First-principles data

- amorphous InGaZnO4, In atom (bonded to 6 O; 3.02 Å from the defect) at interstitial H (charge -1; as a hydroxyl; nearest metals Ga at 2.3 Å, Ga at 2.5 Å, Zn at 2.8 Å, In at 2.9 Å and In at 3.0 Å): r2SCAN (remark: such values missed their lab check, which had only other elements; a learned potential made the glass; it may ionize in a larger cell; metals trap two of the electrons, and in HSE06 such forms are almost never as stable as charge +1; includes a lasting rearrangement of the glass) indium-115 quadrupolar coupling C_Q -171 MHz, quadrupole asymmetry parameter η 0.73